AlTaO4 (Pbcn), W substituting for Ta, 1 in 8; PBEsol; net spin magnetisation per cell: 1 μ_B; max. atomic spin moment m_s: 0.361 μ_B
sulvanite Cu3NbS4 (P-43m), neutral Nb-on-Cu antisite, 32-atom cell; PBE; net spin magnetisation per cell: 1.948 μ_B; max. atomic spin moment m_s: 0.954 μ_B
9R-ZnS, Ga on the Zn site (site 2 of 3), x_Ga = 8.33%; SCAN (remark: doubtful: the moment doesn't fit the electron count, so bands are partly filled on this k-mesh); net spin magnetisation per cell: 0.732 μ_B; max. atomic spin moment m_s: 0.253 μ_B
calcite-type ScBO3, N on the O site, x_N = 16.7%; PBE+D2; net spin magnetisation per cell: 1 μ_B; max. atomic spin moment m_s: 0.689 μ_B
In1 N4 Sc1 Y2 (No. 99), C on the N site (next to 4 In, 1 Sc and 1 Y), 1 in every 16 substituted; SCAN (remark: doubtful: the moment doesn't fit the electron count, so bands are partly filled on this k-mesh); net spin magnetisation per cell: 0.556 μ_B; max. atomic spin moment m_s: 0.152 μ_B
Ga1 In1 Te2, Cd on the Ga site in a sheet, 1 in every 9 substituted; PBE (remark: doubtful); net spin magnetisation per cell: 0.500 μ_B; max. atomic spin moment m_s: 0.042 μ_B
Cr1 Mo3 S4 Se4 (No. 156), Ta on the Mo site (next to 6 S), 1 in every 9 substituted; r2SCAN+rVV10 (remark: doubtful: the moment doesn't fit the electron count, so bands are partly filled on this k-mesh); net spin magnetisation per cell: 5.984 μ_B; max. atomic spin moment m_s: 2.175 μ_B
Ge3 N8 Si3 (No. 166), S on the N site (next to 3 Ge and 1 Si), 1 in every 16 substituted; PBEsol (remark: doubtful); net spin magnetisation per cell: 0.000 μ_B; max. atomic spin moment m_s: 0.000 μ_B
calcite CaCO3, F on the O site, 1 in every 24 substituted; AM05; net spin magnetisation per cell: 1 μ_B; max. atomic spin moment m_s: 0.555 μ_B
alpha-Si3N4, Bi on the Si site (site 2 of 2), 1 in every 12 substituted; PBEsol (remark: doubtful); net spin magnetisation per cell: 0.500 μ_B; max. atomic spin moment m_s: 0.084 μ_B
Lu2 Nb1 O8 Ta1 (No. 3), neutral Ta-on-Lu antisite (site 1 of 2), 24-site supercell; LAK; net spin magnetisation per cell: 2 μ_B; max. atomic spin moment m_s: 0.572 μ_B
GaAlNP (R3m), Zn substituting for Al, 1 in 7; RPBE (remark: doubtful); net spin magnetisation per cell: 0.047 μ_B; max. atomic spin moment m_s: 0.004 μ_B
LiF (Fm-3m), O substituting for F, 1 in 16; PBE; net spin magnetisation per cell: 1 μ_B; max. atomic spin moment m_s: 0.793 μ_B
MgCo2S4 (Fd-3m), neutral Co interstitial, 28-atom cell; LDA (remark: doubtful: the moment doesn't fit the electron count, so bands are partly filled on this k-mesh); net spin magnetisation per cell: 0.820 μ_B; max. atomic spin moment m_s: 0.498 μ_B
In2 S1 Se1, Sb on the S site in a sheet, x_Sb = 25%; RPBE; net spin magnetisation per cell: 0.990 μ_B; max. atomic spin moment m_s: 0.153 μ_B
Al1 B1 N2 (No. 160), neutral N monovacancy (next to 1 Al and 3 B), 28-site supercell; PBEsol; net spin magnetisation per cell: 0.999 μ_B; max. atomic spin moment m_s: 0.072 μ_B